At the r2SCAN+rVV10 level, Rb3Sc2PuS6 [C2/m] shows a μ$_{0M}$ of 0.19 T.

According to r2SCAN+rVV10, C$_{28}$H$_{46}$Pb [P$\bar{1}$] has a distance between the nearest carbon and hydrogen atoms of 1.08 Å, a smallest carbon–carbon separation d$_{min}$ of 1.42 Å and a distance between the nearest lead and carbon atoms of 2.75 Å.

At the r2SCAN+U level, Na4Fe2O5 [P21/c] shows an energy offset ΔE to the next same-spin valence band of 0.00 eV.

According to r2SCAN meta-GGA, Pd$_3$S [Cmcm] has a wavelength of the dip in reflectivity of 490 nm and a dip reflectance of 36 %.

At the r2SCAN meta-GGA level, LaSc3Ag2 [P4/mmm] shows a CIE 1976 lightness of 80, an a* of 1, a b* value of 2 and a C* value in CIELAB color space of 2.

According to r2SCAN+U, Sc$_3$MoO$_6$ [R$\bar{3}$] has an electron effective mass of 2.50 m₀.

At the r2SCAN meta-GGA level, orthorhombic IrK2RbO2 [#58] shows an electron effective mass of 24.00 m₀.

At the r2SCAN meta-GGA level, CaTa$_2$Al$_4$ [I4/mmm] shows a magnitude of C$_Q$(Ta) of 1985 MHz, a position of the highest-frequency peak in the tantalum NQR spectrum of 425 MHz, an aluminum electric field gradient (V$_{zz}$) of -3.42 ×10²¹ V/m², an EFG asymmetry parameter η at the Al site of 0.58, a magnitude of C$_Q$(Al) of 12.1 MHz and a position of the highest-frequency peak in the aluminum NQR spectrum of 3.44 MHz.